* LaN2OTa [Fmmm, orthorhombic], initial space group C2/m: MACE-MPA-0 (machine-learned potential) E − E(Fmmm) 0.000 meV atom⁻¹